Calculated properties

* gas-phase reaction ZnEt2 + H2S → ZnEt(SH) + C2H6: transition-state theory on r2SCAN-D4//PBE0-D3(BJ) (remark: not checked against measurements; the barrier from the reactants' complex may be much higher) log10 of the rate per molecule in s⁻¹ under 100 Pa of the co-reactant (200 °C) -2.8, log10 of the rate per molecule in s⁻¹ under 100 Pa of the co-reactant (300 °C) -1.9, log10 of the rate per molecule in s⁻¹ under 100 Pa of the co-reactant (400 °C) -1.2
* gas-phase reaction Ir(MeCp)(chd) + HF → IrF(chd) + MeCpH, chd: 1,3-cyclohexadiene: transition-state theory on ωB97M(2)//PBE0-D3(BJ) (remark: not checked against measurements; the saddle lies below the separated products; the barrier from the reactants' complex may be much higher) log10 of the rate per molecule in s⁻¹ under 100 Pa of the co-reactant (200 °C) -13.4, log10 of the rate per molecule in s⁻¹ under 100 Pa of the co-reactant (300 °C) -10.6, log10 of the rate per molecule in s⁻¹ under 100 Pa of the co-reactant (400 °C) -8.7